Within r2SCAN-L, S4 Se1 Te1 Ti3 (No. 156) is found to have a density of states within about 0.2 eV of the Fermi level of 0.341 states/eV per atom.
Within v2-sregTM, Al1 Cu1 Ta1 (No. 74) is found to have a density of states within about 0.2 eV of the Fermi level of 0.521 states/eV per atom.
Within HSEsol, Al5 Ti1 Zn2 (No. 12) ((010) biaxial strain, ε = +1%) is found to have a density of states within about 0.2 eV of the Fermi level of 0.244 states/eV per atom, an energy relative to the unstrained cell of 1.756 meV/atom and a mean in-plane stress, positive in tension of 1.811 GPa.
Within WC, Al1 Ti5 (No. 65) (remark: doubtful: the average over energy may be far from the value at the Fermi level itself, and can even change the other way) is found to have a density of states within about 0.2 eV of the Fermi level of 1.307 states/eV per atom.
Within r2SCAN, Hf4MnCu (P4/mmm) (+0.5% uniaxial strain along [100]) is found to have a density of states within about 0.2 eV of the Fermi level of 1.014 states/eV per atom, a spin polarisation near the Fermi level of -45.85 % and a largest spin moment on one atom of 2.470 μB.
FePt2Ga (I4/mmm) was studied in r2SCAN, where its density of states within about 0.2 eV of the Fermi level equals 0.344 states/eV per atom, its mean Fermi velocity equals 6.252 10⁵ m/s, its spin polarisation near the Fermi level equals -39.18 % and its largest spin moment on one atom equals 3.120 μB.
Within r2SCAN, Eu1 O6 Sr1 Ti2 (No. 121) (remark: doubtful: the cells may be in different spin or electronic states, so their differences needn't come from the stated change) is found to have a density of states within about 0.2 eV of the Fermi level of 0.788 states/eV per atom and a spin polarisation near the Fermi level of 85.06 %.
Cr3C2 (Cmcm) (+2.4% uniaxial strain along [010]) was studied in HSE06, where its density of states within about 0.2 eV of the Fermi level equals 0.396 states/eV per atom, its energy relative to the unstrained cell equals 7.130 meV/atom and its uniaxial stress, positive in tension equals 11.05 GPa.
Within rev-vdW-DF2, Cr1 Ru4 V5 (No. 123) is found to have a density of states within about 0.2 eV of the Fermi level of 1.234 states/eV per atom.
Within WC, TaCu2 (Fd-3m) (+1.6% biaxial strain in the (110) plane) is found to have a density of states within about 0.2 eV of the Fermi level of 1.765 states/eV per atom.
Within r2SCAN, C2 Sc3 Y3 (No. 12) (C2/m ordered phase, 61% dissimilar pairs) is found to have a density of states within about 0.2 eV of the Fermi level of 1.073 states/eV per atom and an energy relative to the C2 order of -14.46 meV/atom.
Bi2 Ga1 Hf4 Zr2 (No. 38) was studied in r2SCAN, where its density of states within about 0.2 eV of the Fermi level equals 0.335 states/eV per atom.